GGA-PBE gives a neutral C interstitial in rock-salt ScS (space group Fm-3m) (32-atom cell, S-rich) a defect formation energy of 3.17 eV.